Calculated properties

We ran r2SCAN+rVV10 on the AlP(110) [F-43m]/ZnSnO3(11-20) [R3c] interface and found that its work of separation is 2.13 J/m², its shortest nearest-neighbour distance across the interface is 1.68 Å and its interface dipole potential step ΔV is -0.83 eV.

When the CuInS2(110) [I-42d]/HfGeTe4(010) [Cmc21] interface is calculated with r2SCAN+rVV10, the work of separation is 0.33 J/m², the shortest nearest-neighbour distance across the interface is 3.02 Å and the interface dipole potential step ΔV is 0.55 eV.

We ran r2SCAN+rVV10 on the PbS(111) [Fm-3m]/Ca2AsI(0001) [R-3m] interface and found that its work of separation is 0.24 J/m², its shortest nearest-neighbour distance across the interface is 3.75 Å and its interface dipole potential step ΔV is -0.72 eV.

We ran r2SCAN+rVV10 on the CuCl(110) [F-43m]/SiGe(110) [F-43m] interface, lattice match 2 and found that its work of separation is 1.23 J/m², its smallest atom-to-atom distance between the two slabs is 2.13 Å and its interfacial dipole shift is -0.02 eV.

We ran r2SCAN+rVV10 on CuPd(110) on SrO(001) (rock salt structure) (remark: this method failed a lab check: a work of adhesion's change between two substrates) and found that its work of separation is 1.15 J/m², its metal–substrate work of adhesion Wa (not exceeding 2σ_metal) is 1.15 J/m² and its Young's contact angle is 114 deg.

We ran r2SCAN+rVV10 on the BaNbO3(100) [Pm-3m]/SrMg(100) [Pm-3m] interface and found that its work of separation is 2.25 J/m², its shortest nearest-neighbour distance across the interface is 2.63 Å and its ΔΦ (BaNbO3 relative to SrMg) is -0.12 eV.

We ran r2SCAN+rVV10 on the Al3Sc(111)/ZrO2(210) (polar orthorhombic hafnia type) interface (remark: this method failed its lab check) and found that its work of separation is 1.36 J/m², its metal–substrate work of adhesion Wa (not exceeding 2σ_metal) is 1.36 J/m² and its Young's contact angle is 96 deg.

We ran r2SCAN+rVV10 on the Tc(0001) [P63/mmc]/ZnF2(101) [P42/mnm] interface (remark: this method failed a lab check: work of separation) and found that its work of separation is 1.15 J/m².